Simulation summary

compound; space group; system; functional; calculated smallest direct gap [eV]
AlAsGa2P2; P3m1, #156; -; HSE06@PBE; 2.160
ordered Ta0.25Nb0.75N; Pmm2, #25; uniaxially strained by -1.5% along [010]; HSE06@PBE; 1.215
O1-nickel(IV) oxide; -; +1% biaxial strain parallel to (0001), zero out-of-plane strain; PBE0; 3.061
In2Al2GaAs5; C2; -; SCAN; 1.095
ordered Ge0.25Si0.75O2; C2/m, #12; -; GW (G0W0@PBE); 6.938
HfSe2 (hafnium(IV) selenide); -; free-standing 2D crystal, strained +1.6% along both in-plane axes; HSE06@PBE; 2.466
GeHf2O8Zr; P-4m2, #115; under an applied pressure of 1.5 GPa; DFT (PBE); 1.092
ordered CdS0.5Se0.5; P3m1, #156; -; DFT (PBEsol); 0.660